| Compound | Symmetry | System | Method | Remark | Result | measured |
|---|---|---|---|---|---|---|
| BaCuZnIn | R3m | - | HSE | - | density of states within about 0.2 eV of the Fermi energy 0.382 states/eV per atom; mean carrier speed at the Fermi energy 5.990 10⁵ m/s | - |
| intermetallic TiNiAl | No. 194 | - | GGA-PBEsol | - | density of states within about 0.2 eV of the Fermi energy 0.734 states/eV per atom | - |
| vanadium silicide V$_5$Si | No. 65 | pressure: 4.5 GPa | optPBE-vdW | - | density of states within about 0.2 eV of the Fermi energy 0.985 states/eV per atom | - |
| MoSbBi | No. 139 | pressure: 4 GPa | HSE06+D3(BJ) | doubtful | density of states within about 0.2 eV of the Fermi energy 0.424 states/eV per atom | - |
| Ti2PdAg | Fm-3m | - | PBEsol+SOC | - | density of states within about 0.2 eV of the Fermi energy 1.572 states/eV per atom; maximum local spin moment 0.372 μ_B; maximum magnitude of the site-projected orbital moment 0.002 μ_B | - |
| D019 Fe3Ga | P63/mmc | +0.8% uniaxial strain along [0001] | GGA-PBEsol | - | density of states within about 0.2 eV of the Fermi energy 0.757 states/eV per atom; spin polarisation of the electronic states near the Fermi level 8.42 %; maximum local spin moment 2.193 μ_B; E$_{strained}$ − E$_{unstrained}$ 0.548 meV/atom; uniaxial tensile stress (negative in compression) 2.212 GPa | unstrained Fe3Ga (Fm-3m): ordered moment = 2.18 μB (for Fe, 298 K, site D) |
| SnSi4Ge2C | Pm | +2% biaxial strain in the (001) plane | GGA-PBEsol | - | density of states within about 0.2 eV of the Fermi energy 0.129 states/eV per atom; E$_{strained}$ − E$_{unstrained}$ 8.008 meV/atom; average in-plane stress (tensile positive) 3.362 GPa | - |
| intermetallic BaSrZn$_2$Sn$_2$ | No. 164 | - | vdW-DF3-opt2 | - | density of states within about 0.2 eV of the Fermi energy 0.246 states/eV per atom | - |